First-principles data

compound & space group & functional & calculated onset above band gap [eV] & onset of direct absorption at 10 per μm [eV] & direct absorption at 589 nm [per μm] & efficiency of an ideal solar cell 0.5 μm thick by direct absorption [%] \\
\hline
CaPb$_{4}$S$_{5}$ & Immm, no. 71 & r2SCAN shifted to the HSE06 gap + SOC & 0.09 & 1.79 & 25 & 24.5 \\
Pb$_{2}$PaMoO$_{6}$ & C2/m, no. 12 & r2SCAN+U shifted to the HSE06 gap & 0.96 & 3.06 & 1.9 & 11.7 \\
RbK2CrO4 & Fmm2 & r2SCAN+U shifted to the HSE06 gap & 1.63 & 4.18 & 0.00 & 0.2 \\
silver bismuth disulfide & C2/c, no. 15 & r2SCAN shifted to the HSE06 gap & 0.22 & 2.39 & 2.2 & 20.4 \\
CaScS2F & P4/nmm & r2SCAN shifted to the HSE06 gap & 1.77 & 3.31 & 0.72 & 13.4 \\
MgPbAt$_{4}$ & C2/m, no. 12 & r2SCAN shifted to the HSE06 gap + SOC & 0.20 & 2.07 & 11 & 23.7 \\
NaTl2In3Cl6 & C2/m & r2SCAN+rVV10 shifted to the HSE06 gap & 0.27 & 2.81 & 0.00 & 13.5 \\
BaCeCu$_{2}$Cl$_{8}$ & P$\bar{3}$, no. 147 & r2SCAN+rVV10 shifted to the HSE06 gap & 0.10 & 1.68 & 42 & 24.5 \\